Simulation summary

Formula  Space group  Method  Result
monoclinic S7Y5  C2/m  DFT (r2SCAN)  plasma frequency 2.14 eV; rms Fermi velocity ⟨v_F²⟩^(1/2) 5.86 ×10⁵ m/s; bulk resistivity × electron mean free path 64.2 ×10⁻¹⁶ Ω m²; smallest intraband plasma frequency 0.94 eV; largest principal plasma frequency 3.26 eV; ρλ along the most favorable axis 28.7 ×10⁻¹⁶ Ω m²
Ca2CuAg  P21/m  DFT (r2SCAN)  PDOS(EF) of calcium 3d orbitals per eV per atom of Ca 0.54; PDOS(EF) of copper 3d orbitals per eV per atom of Cu 0.057; PDOS(EF) of silver 4d orbitals per eV per atom of Ag 0.032
monoclinic BeFO4PRa  Cc  DFT (r2SCAN)  electron band mass 0.43 m_e
Hf6Al6N  Fd-3m  DFT (r2SCAN)  interband imaginary permittivity ε″ at 3 eV 17; interband imaginary permittivity ε″ at 5 eV 9.5